the reaction SiH3CH3* → CH3* + SiH3* on Si-terminated HfSi(210) (axes b < c < a) | r²SCAN+rVV10//rev-vdW-DF2 (remark: the same calculation in rev-vdW-DF2 missed its lab check) | activation energy from the adsorbed reactant 1.16 eV | transition-state energy relative to the gas-phase reactant -0.19 eV
Hf(OiPr)4 adsorbed on Si0.5Ge0.5(100)-(2×1), with one H on each dimer atom, coverage 0.41 per nm², intact | r²SCAN+rVV10 (remark: not checked against measurements; one random arrangement of the alloy; counts from the monomer, though the vapour can be largely dimers; at best metastable, as a reacted form is lower in r2SCAN+rVV10) | E_ads (negative for stable adsorption) -0.79 eV